Computed values

Compound  System  Method  Remark  Result
Pm-3m VIr3(100)/Cmcm strontium pyrotantalate (010) interface  -  r2SCAN+rVV10 with HSE06 band edges  this method failed a lab check: a barrier's change between two metals on one substrate  n-type barrier height 0.05 eV; p-type barrier height 4.31 eV
Pnma calcium titanate (010)/I4_1/a SrZnF4(001) heterostructure  -  r2SCAN+rVV10 with HSE06 band edges  -  valence band lineup (CaTiO3 measured from SrZnF4) 1.12 eV; conduction band lineup (CaTiO3 measured from SrZnF4) -2.61 eV
single-layer phosphorene supported on ruthenium(0001)  -  r2SCAN+rVV10 with HSE06 band edges  the sheet didn't stay whole; this method failed a lab check: a barrier's change between two contacts, against spectra  n-type barrier height 0.574 eV; p-type barrier height 0.943 eV
P6_3/mmc Ti2AlC(0001) on Pm-3m KHgF3(110)  -  r2SCAN+rVV10  -  shortest film–substrate distance 2.08 angstrom; interface dipole barrier 0.04 eV
Cmc2_1 Bi2GeO5(110) on Pnma LaAsTe(100)  -  r2SCAN+rVV10  -  work of separation per unit area 1.22 J/m2; shortest film–substrate distance 2.37 angstrom; interface dipole barrier 0.41 eV
amorphous P0.8La0.2O2.3/gallium nitride insulator-semiconductor interface  -  dielectric-dependent PBE0  a learned potential made the glass  calculated band-gap energy of the gate insulator 9.032 eV
cobalt monosilicide contact on silicon(111), with segregated Zn  -  r2SCAN with HSE06 band edges  this method failed its lab check  n-type barrier height 0.49 eV; p-type barrier height 0.63 eV
P3_121 selenium(10-10)/P3_121 gallium phosphate (0001) heterostructure  -  r2SCAN+rVV10 with HSE06 band edges  -  valence band lineup (Se measured from GaPO4) 2.06 eV; conduction band lineup (Se measured from GaPO4) -3.08 eV
interfacial Sc_Ni in NiSi(001)/Si(001)  sheet concentration of 0.56×10¹⁴ atoms/cm²  r2SCAN  another sort of site lies lower; a nearly equal site gives another shift; an idealized interface; this method failed its lab check  electron barrier change due to interface doping, ΦBn(doped) − ΦBn(clean) -0.11 eV
C2/m Nb6C5(11-1) on F-43m InP(110)  -  r2SCAN+rVV10 with HSE06 band edges  this method failed a lab check: a barrier's change between two metals on one substrate  n-type barrier height 0.56 eV; p-type barrier height 0.82 eV
Fd-3m MgCu2(111) on P-3m1 ZrSe2(0001)  -  r2SCAN+rVV10  this method failed a lab check: work of separation  work of separation per unit area 1.09 J/m2
F-43m GaP(110) on F-43m BeTe(110)  -  r2SCAN+rVV10 with dielectric-dependent hybrid r2SCAN band edges  this method missed its lab check  conduction band lineup (GaP measured from BeTe) -0.61 eV